Within DD-PBE0 on HSE06 geometries, the Zn-Sc pair (Zn(Ga)–Sc(Ga)) in alpha-GaN (charge 0, spin 1/2, about Cs symmetry, nucleus: Ga with 4 N at 1.94 to 1.95 Å, 4.43 Å from the atom with the most spin, mean of 2 alike) (remark: the sign means little, as η is near 1) is found to have a quadrupole coupling eQVzz/h of ⁶⁹Ga of -2.53 MHz.
The N-Li pair (N(O)–Li(Ga)) in β-Ga₂O₃ in C2/m, no. 12 (charge +1, spin 1, on the Ga site with 4 O at a mean 1.84 Å and the O site with 3 Ga at a mean 1.91 Å, about C1 symmetry, nucleus: Ga with 4 O at 1.83 to 1.85 Å, 3.99 Å from the atom with the most spin) was studied in HSE06 hybrid DFT, where its quadrupole coupling eQVzz/h of ⁶⁹Ga equals 16.8 MHz, its field-gradient asymmetry η equals 0.66, its net spin on the atom (in its Voronoi cell) equals 0.002 electrons, its net s spin on the atom (in its PAW sphere) equals 0.001 electrons, its net p spin on the atom (in its PAW sphere) equals 0.002 electrons and its net d spin on the atom (in its PAW sphere) equals 0.001 electrons.